DFT results

Q: What does DFT-LDA give for SnTe (Pnma)?
A: The lowest optical phonon frequency at Γ (imaginary shown as negative) is 19.20 cm-1.

Q: What does r²SCAN give for NbPt₂ (Immm) (+1% uniaxial strain along [010])?
A: The lowest optical phonon frequency at Γ (imaginary shown as negative) is 102.5 cm-1.